compound  space group  method  result
Cs<sub>2</sub>Ti<sub>4</sub>O<sub>9</sub>  C2/m, #12  r²SCAN  volume 15.0 Å³ per atom
Pr<sub>2</sub>NiTiO<sub>6</sub>  P2<sub>1</sub>/c, #14  Meep, on r2SCAN+U with the gap of HSE06  wire grid's extinction ratio at 193 nm 30.0 dB; wire grid's transmittance at 193 nm 27 %
Ag2CdSnSe2S2  C2  r²SCAN  bulk modulus 53 GPa
Ba3V4O13  C2/c  HSE  calculated band gap 4.57 eV